Computed values

Within rSCAN, AlBP$_{2}$ (No. 115) is found to have a volume per atom of 16 Å³ per atom.

A sheet of Zn2PBr was studied in HSE06 hybrid DFT, where its calculated minimum direct band gap equals 1.233 eV.